Simulation summary

hydroxylated (101) face of α-cristobalite (SiO2) bearing 4.9 Q³ silanols per nm², etch step (*O)2HfF2 + HF(g) + H2O(g) → (*O)HfF3 + *OH + H2O(g) (HF breaking the Hf-O back bond, with H2O as the proton's relay; once the site has reacted with 1 HF; Hf in place of the reacting Si atom; the site also has a dative bond to *OH), 1.63 nm² surface cell; rev-vdW-DF2//r2SCAN+rVV10 (remark: r2SCAN+rVV10 missed its lab check on barriers; a lower path may exist; the saddle may be that of another motion); activation barrier (from an intermediate): 0.56 eV; ΔETS vs. isolated reactants: -0.97 eV; reverse barrier from an intermediate: 0.21 eV; effective barrier (largest energy rise from an earlier to a later state along the pathway, including desorption): 1.04 eV
(111) surface of silicon with one F atop every top-layer Si atom, etch step (*Si)3Si• + CHF3(g) → (*Si)3SiF + CHF2(g) (the dangling bond taking F from CHF3), 1.15 nm² surface cell; RPBE//r2SCAN+rVV10 (remark: r2SCAN+rVV10 missed its lab check on barriers; semilocal DFT tends to lower or remove radicals' barriers); ΔE‡ relative to the adsorbed state: 0.82 eV; ΔETS (relative to the separated reactants): 0.93 eV; reverse barrier from an intermediate: 0.94 eV; overall activation energy with desorption included, taken as the largest climb from any state to a later one: 0.93 eV
non-crystalline Si3N4 with 4.3 surface NH2 and 4.3 surface NH per square nanometer, reaction [C2H3O2]* + Mo(C6H6)2 → [C2H3O2]Mo(C6H6)* + C6H6 at a full inhibitor layer of acetic acid (bound by AcOH + NH2* → C2H3O2* + NH3; 4.3 per nm²), less one molecule per cell,, 1.16 nm² supercell; r2SCAN+rVV10 (remark: not checked against measurements; from a constrained structure, not a true saddle; its edge-sharing tetrahedra may be unusually reactive; one patch of a glass that a learned potential made; the slab has a lower form; the true top may be higher); ΔE‡ (from the adsorbed state): 0.70 eV
clean Ge(001)-(2×1) capped with a single atomic layer of Si, reaction Si2H6(g) → SiH3* + SiH3* (dissociative adsorption; the two halves go to the two atoms of one dimer) at whichever two nearby dimer atoms give the lowest path (bare Si and bare Si), 2.56 nm² surface cell; RPBE//r2SCAN+rVV10 (remark: r2SCAN+rVV10 missed its lab check on barriers; a lower path may exist); transition-state energy relative to the adsorbed state: 0.52 eV; energy of the transition state above the separated reactants: 0.72 eV; reverse activation barrier Ea(rev): 2.47 eV; ΔE‡_overall, largest rise from any state to a subsequent one: 0.72 eV
amorphous HfO2 with 6.7×10¹⁴ OH/cm², reaction [C6H5N]H* + Hf(NEtMe)4 → [C6H5N]Hf(NEtMe)3* + HNEtMe (Hf(NEtMe)4 = tetrakis(ethylmethylamido)hafnium) at a full inhibitor layer of aniline (bound by aniline + OH* → C6H6N* + H2O; 4.2 per nm²), less one molecule per cell,, 1.19 nm² supercell; optB88-vdW//r2SCAN+rVV10 (remark: not checked against measurements; crowded by its periodic images; one patch of a glass that a learned potential made); ΔE‡ (from the adsorbed state): 1.01 eV
Ge(001)-(2×1):H surface, apart from the reacting sites, reaction AsH2C(CH3)3(g) → AsHC(CH3)3* + H* (dissociative adsorption) at the two atoms of one dimer (bare Ge and bare Ge), 2.56 nm² surface cell; r2SCAN+rVV10 (remark: this method missed its lab check on barriers); transition-state energy relative to the adsorbed state: 0.61 eV; energy of the transition state above the separated reactants: -0.60 eV; reverse activation barrier Ea(rev): 1.49 eV
Si(001)-(2×1) with H on the surrounding sites and one subsurface C atom right under the reaction site, reaction Cl* + H* → HCl(g) (recombinative desorption) at neighbouring atoms of two dimers in one row (Si-Cl and Si-H), 2.36 nm² surface cell; rev-vdW-DF2//r2SCAN+rVV10 (remark: r2SCAN+rVV10 missed its lab check on barriers; the saddle may be that of another motion); forward reaction barrier, Ea,fwd: 2.80 eV; ΔE‡_rev (adsorbed products): -0.11 eV; overall reaction barrier, maximum energy rise from any state to a subsequent state, including product desorption: 3.18 eV
H-containing amorphous SiOCN (11 at.% H, simulated as Si40O40N18C10H14), reaction Si-O + NH3 → Si-NH2 + H-O of one molecule with one Si-O bond, at one 1.68 Å bond picked for a low transition state, with the attacked Si bonded to 2 O, 1 N and 1 C, and the leaving O to 2 Si at an angle of 153° to the bond; rev-vdW-DF2 on r2SCAN+rVV10 geometries (remark: barely checked against measurements; the glass is a bond-switching model; other bonds change too; probably about 0.2 eV too low, to judge by coupled cluster on molecules; the highest of 2 saddles; includes the molecule's move from another atom, where it may react more easily); activation energy relative to the molecule's lowest-energy state next to the bond: 0.93 eV